thermal ALD of ZrSi2 on Si-terminated ZrSi2(021) (axes c < a < b) from ZrCp2Cl2, then SiH3CH3, doses: 10 Pa for 2 s then 100 Pa for 10 s, with 5 s purges
functional: a mean-field microkinetic model on r2SCAN+rVV10//rev-vdW-DF2 (worse than guessing on published processes)
remark: this model missed its lab check; the model has no sink for the precursor's carbon, so any that stays limits growth; no growth of ZrSi2, with solid C favoured; that may be false, as this functional puts deposition too far uphill
net Si deposition per ALD cycle at 400 °C: 0.00 atoms/nm²
net Zr deposition per ALD cycle at 400 °C: 0.00 atoms/nm²

thermal ALD of Ti5Si3 on Si/Ti-terminated Ti5Si3(0001) from Ti(CH3)2Cp2, then Si2H6, doses: 10 Pa for 2 s then 100 Pa for 10 s, with 5 s purges
functional: a mean-field microkinetic model on RPBE//rev-vdW-DF2 (worse than guessing on published processes)
remark: this model missed its lab check; the model has no sink for the precursor's carbon, so any that stays limits growth; no growth of Ti5Si3; that may be false, as this functional puts deposition too far uphill
net Si deposition per ALD cycle at 100 °C: 0.00 atoms/nm²
net Ti deposition per ALD cycle at 100 °C: 0.00 atoms/nm²
net Si deposition per ALD cycle at 200 °C: 0.00 atoms/nm²
net Ti deposition per ALD cycle at 200 °C: 0.00 atoms/nm²
net Si deposition per ALD cycle at 300 °C: 0.00 atoms/nm²
net Ti deposition per ALD cycle at 300 °C: 0.00 atoms/nm²